Within r²SCAN+rVV10, the reaction GeH2(g) + Cl* → GeH2Cl* (insertion in a surface bond) at a surface Si atom that is rebonded to a step on Cl-covered Si(001)-2×1 with rebonded SB steps (4.73 nm² cell) is found to have a TS distance between the Ge and Si atoms that become bonded of 2.89 Å, a TS distance between the Ge and Cl atoms that become bonded of 2.21 Å, a TS bond length of the Si–Cl bond that is cleaved of 3.21 Å and a lower bound on the imaginary vibrational wavenumber of the transition state of 208 cm^-1.